## orthorhombic platinum silicide (space group Pnma), -2% [001] uniaxial strain
GGA-PBEsol results
near-Fermi-level density of states (DOS, window half-width ≈ 0.2 eV): 0.223 states/eV per atom
strain energy: 3.908 meV/atom
uniaxial tensile stress (negative in compression): -4.180 GPa